Simulation summary

At the r²SCAN with semicore states level, a Ga atom (bonded to 4 O at 1.82 to 1.89 Å) (the 3rd highest in coupling of 3 such) in amorphous InGaZnO4 generated with a cooling rate of 270 K/ps (defect-free, quenched sample 6) (remark: such values missed their lab check; a learned potential made the glass) shows a quadrupole coupling C_Q of ⁷¹Ga of 11.9 MHz.

According to ωB97M-V//r²SCAN+rVV10, (cyclopentadienyl)tris(dimethylamido)hafnium adsorbed on a full inhibitor layer of butylphosphonic acid (bound by BuPO3H2 + OH* → PC4H10O3* + H2O; 3.4 per nm²), less one molecule per cell, on amorphous SiO2 with 4.1 OH per nm² (1.45 nm² cell) (remark: not checked against measurements; one patch of a glass that a learned potential made; the slab has a lower form) has a molecular adsorption energy (negative if bound) of -1.21 eV.